First-principles data

With HISS, we obtain for C on O's site in wurtzite ZnO (space group P63mc) (net spin 2 μB at charge 0 and 1 μB at charge -1) (remark: the carrier changes its orbital on the way; such barriers missed their lab check, and real ones can be far lower) a classical activation energy for electron capture at charge 0, from the CC diagram of 0.01 eV, an electron capture barrier from Marcus theory (initial charge state 0) of 0.01 eV and a non-radiative hole-capture barrier by Marcus theory, starting from charge state -1 of 1.15 eV.

With r2SCAN, we obtain for the Cᵢ-Oᵢ associate in 4H-silicon carbide (net magnetization 0 μB (q = +2), 1 μB (q = +1)) (remark: from an extrapolated curve; such barriers missed their lab check, and real ones can be far lower) a classical activation energy for electron capture at charge +2, from the CC diagram of 1.56 eV.